| Formula | Symmetry | System | Theory | Remark | Substitution energy [eV] |
|---|---|---|---|---|---|
| Mg2Al5 | I4/mmm | mercury at the magnesium position, 1/10 substitution | DFT-PBE | doubtful: it includes the strain energy of another functional's geometry | 0.1 |